Q: What does r²SCAN give for VPt7 [Fm-3m] (at 2 GPa) (remark: doubtful)?
A: The net magnetic moment is 0.21 μB/atom.

Task: estimate the GGA-PBEsol result for Fe₂P₂N₃Br₃ [P1].
Answer: net magnetic moment 0.00 μB/atom

Task: estimate the GGA-PBEsol result for AlB2-type chromium diboride [P6/mmm] (+1% uniaxial strain along [0001]).
Answer: net magnetic moment 0.00 μB/atom

Task: estimate the GGA-PBEsol result for WRuCo₄ [F-43m] (remark: doubtful).
Answer: net magnetic moment 0.67 μB/atom

Task: estimate the TASK result for Ni₃Co₃Ga₂ [Pmmm] (+1.2% biaxial strain in the (001) plane).
Answer: net magnetic moment 0.71 μB/atom

Task: estimate the r²SCAN result for CrRh₂Te₄ [C2/m].
Answer: net magnetic moment 0.57 μB/atom

Q: What does optB88-vdW give for ordered W₀.₅Mo₀.₅IrCo₂ [Amm2]?
A: The net magnetic moment is 0.16 μB/atom.

Q: What does GGA-PBEsol give for UFe4Al [F-43m] (remark: doubtful)?
A: The net magnetic moment is 0.72 μB/atom.